Calculated properties

AuCu3O8 (Amm2)
functional: PBEsol+D3(BJ)
density of states within about 0.4 eV of the Fermi energy: 0.524 states/eV per atom

ordered Hf0.5Ti0.5Ge (Pmma)
functional: PBEsol
density of states within about 0.4 eV of the Fermi energy: 0.546 states/eV per atom

VNbC2 (Fd-3m)
functional: LDA
density of states within about 0.4 eV of the Fermi energy: 0.469 states/eV per atom

TiMo2SiC4 (P3m1), P3m1-ordered, unlike-pair fraction 40%
functional: optB86b-vdW
density of states within about 0.4 eV of the Fermi energy: 0.606 states/eV per atom

TaRe2SnSe3S5 (P3m1)
functional: PBE
density of states within about 0.4 eV of the Fermi energy: 0.593 states/eV per atom
largest atomic spin magnetic moment: 0.095 Bohr magnetons

MnCoNi2 (Pmm2)
functional: LAK
density of states within about 0.4 eV of the Fermi energy: 0.530 states/eV per atom
spin polarization near E_F: -49.12 %
largest atomic spin magnetic moment: 3.560 Bohr magnetons

HfCrSb2 (P-3m1), (0001) plane strained biaxially by +2%
functional: rSCAN
density of states within about 0.4 eV of the Fermi energy: 0.533 states/eV per atom
largest atomic spin magnetic moment: 3.235 Bohr magnetons

BaAu4S6 (R-3m)
functional: LDA
remark: doubtful
density of states within about 0.4 eV of the Fermi energy: 0.608 states/eV per atom

elemental iron (Fe) (I-43m)
functional: PBE
remark: doubtful
density of states within about 0.4 eV of the Fermi energy: 1.084 states/eV per atom
spin polarization near E_F: -19.53 %

MgCr4S8 (R3m), uniaxially strained by +4.5% along [11-20], zero transverse strain
functional: LDA
density of states within about 0.4 eV of the Fermi energy: 0.422 states/eV per atom
spin polarization near E_F: 87.96 %
largest atomic spin magnetic moment: 3.131 Bohr magnetons

ordered Ta2.5Nb0.5VC4 (P2/m), +1.5% uniaxial deformation along [100]
functional: SCAN
density of states within about 0.4 eV of the Fermi energy: 0.378 states/eV per atom

Ti4Nb4Si5Ge3 (Pm), +1.5% uniaxial strain along [100]
functional: PBE
density of states within about 0.4 eV of the Fermi energy: 0.550 states/eV per atom

FeGeSi (Ima2), no spin
functional: PBE
remark: doubtful
density of states within about 0.4 eV of the Fermi energy: 0.807 states/eV per atom

Cr3O (P-31c)
functional: PBEsol
density of states within about 0.4 eV of the Fermi energy: 1.119 states/eV per atom

Nb2CN (R-3m), (0001) plane strained biaxially by -1.5%
functional: PBEsol
density of states within about 0.4 eV of the Fermi energy: 0.412 states/eV per atom
average in-plane normal stress (+ tensile, − compressive): -8.113 GPa

TiNb2MoCo8 (P-4m2), -2% biaxial strain in the (100) plane
functional: r2SCAN
remark: doubtful
density of states within about 0.4 eV of the Fermi energy: 1.080 states/eV per atom
spin polarization near E_F: -19.35 %
largest atomic spin magnetic moment: 1.747 Bohr magnetons

Mn2CuNiIn8 (P422)
functional: PBE
density of states within about 0.4 eV of the Fermi energy: 0.474 states/eV per atom
spin polarization near E_F: 0.61 %
largest atomic spin magnetic moment: 2.855 Bohr magnetons

ordered Ta0.5Nb0.5C (P-6m2), P-6m2-ordered, unlike-pair fraction 62%
functional: LDA
density of states within about 0.4 eV of the Fermi energy: 0.758 states/eV per atom

ZrTa6C7 (R-3m), +1.5% biaxial strain in the (0001) plane
functional: LDA
density of states within about 0.4 eV of the Fermi energy: 0.299 states/eV per atom

B2 MnPd, +1% uniaxial deformation along [001]
functional: LDA (VWN)
remark: doubtful
density of states within about 0.4 eV of the Fermi energy: 0.625 states/eV per atom

TaNbCN (Amm2), starting from the Pm structure
functional: LDA
density of states within about 0.4 eV of the Fermi energy: 0.414 states/eV per atom

HFeO2 (Pnma)
functional: PBEsol
density of states within about 0.4 eV of the Fermi energy: 0.536 states/eV per atom
spin polarization near E_F: -87.49 %
largest atomic spin magnetic moment: 0.922 Bohr magnetons
lab value: HFeO2 (α (goethite), Pnma): ordered moment = 4 μB (for Fe)

Fe2W (P63/mmc)
functional: PBE
remark: doubtful
density of states within about 0.4 eV of the Fermi energy: 1.146 states/eV per atom
spin polarization near E_F: 7.53 %
largest atomic spin magnetic moment: 1.180 Bohr magnetons

hexagonal Mg2Ni (P6222), -1% biaxial strain in the (11-20) plane
functional: PBEsol
density of states within about 0.4 eV of the Fermi energy: 0.481 states/eV per atom
strain energy E_s: 1.546 meV atom⁻¹
average in-plane normal stress (+ tensile, − compressive): -1.490 GPa